When the reaction O-H* + InMe3 → O-InMe2* + CH4 (InMe3 = trimethylindium) at a full inhibitor layer of (dimethylamino)trimethylsilane (bound by SiMe3(NMe2) + H* → SiC3H9* + C2H7N; 2.5 per nm²) on OH-terminated amorphous HfO2 (6.7 OH nm⁻²) (1.19 nm² surface unit cell) is calculated with rev-vdW-DF2//r2SCAN+rVV10 (remark: not checked against measurements; one patch of a glass that a learned potential made), the TS energy relative to separated reactants is 0.12 eV, the activation barrier from the adsorbed state is 0.46 eV, the change in transition-state energy due to the inhibitor (inhibited − uninhibited, most favorable site on each) is 0.68 eV, the ΔE, separated reactants → adsorbed products is -0.75 eV and the reaction energy including product desorption, relative to the separated reactants is -1.56 eV.